a mean-field microkinetic model on r2SCAN+rVV10//rev-vdW-DF2 (worse than guessing on published processes) run on Ti5Si3 grown by thermal ALD on Si/Ti-terminated Ti5Si3(0001) with a Ti(CH3CH(CH3)O)4 → SiHCl3 → H2 cycle, doses: 10 Pa for 2 s then 100 Pa for 10 s then 100 Pa for 10 s, with 5 s purges (remark: this model missed its lab check; the model has no sink for the precursor's carbon, so any that stays limits growth; some by-products' volatility is assumed; no growth of Ti5Si3, with solid Ti2O3 favoured; that may be false, as this functional puts deposition too far uphill) finished: net growth per cycle (GPC) of Si at 200 °C = 0.00 atoms/nm², net growth per cycle (GPC) of Ti at 200 °C = -0.0056 atoms/nm²
a mean-field microkinetic model on RPBE//rev-vdW-DF2 (worse than guessing on published processes) run on Ir(CH2CHCH2)3/SiHCl3/H2 thermal ALD process for IrSi on Si-terminated IrSi(011) (b < a < c), doses: 10 Pa for 2 s then 100 Pa for 10 s then 100 Pa for 10 s, with 5 s purges (remark: this model missed its lab check; growth from the precursor alone may be false; the model has no sink for the precursor's carbon, so any that stays limits growth; no growth of IrSi; that may be false, as this functional puts deposition too far uphill; not yet steady) finished: net growth per cycle (GPC) of Si at 400 °C = 0.0054 atoms/nm²
a mean-field microkinetic model on rev-vdW-DF2 (worse than guessing on published processes) run on thermal ALD of TaSi2 on Si-terminated TaSi2(10-12) from TaH3Cp2, then SiH4, then H2, doses: 10 Pa for 2 s then 100 Pa for 10 s then 100 Pa for 10 s, with 5 s purges (remark: this model missed its lab check; the model has no sink for the precursor's carbon, so any that stays limits growth; saturation is unsure, as dense layers rebuild the surface; no growth of TaSi2, with solid SiC favoured; that may be false, as this functional puts deposition too far uphill) finished: net growth per cycle (GPC) of Si at 100 °C = 0.00 atoms/nm², net growth per cycle (GPC) of Ta at 100 °C = 0.00 atoms/nm², net growth per cycle (GPC) of Si at 200 °C = 0.00 atoms/nm², net growth per cycle (GPC) of Ta at 200 °C = 0.00 atoms/nm², net growth per cycle (GPC) of Si at 300 °C = 0.00 atoms/nm², net growth per cycle (GPC) of Ta at 300 °C = 0.00 atoms/nm²